We ran WC on In on the Ti site (InTi) in monoclinic Sr₂HfTiO₆ (C2/m, #12) (1 out of 4) (remark: doubtful: the moment doesn't fit the electron count, so bands are partly filled on this k-mesh) and found that its net spin moment of the cell is 0.702 μB and its largest spin moment on one atom is 0.076 μB. When a neutral N-on-Zn antisite (4-fold site) in Zn2GeSiN4 (Pm) (32-atom cell) is calculated with DFT-PBEsol, the net spin moment of the cell is 1 μB and the largest spin moment on one atom is 0.344 μB. When Ti substituting for Zn in wurtzite ZnS (P63mc) (1 in 18) is calculated with r²SCAN+D3(BJ)-ATM, the net spin moment of the cell is 2 μB and the largest spin moment on one atom is 1.484 μB. When the neutral Co vacancy (VCo) in orthorhombic AgCo₂GaF₈ (Cmmm, #65) (24-atom supercell) is calculated with mTASK (remark: not the ground state), the net spin moment of the cell is 11 μB and the largest spin moment on one atom is 3.261 μB.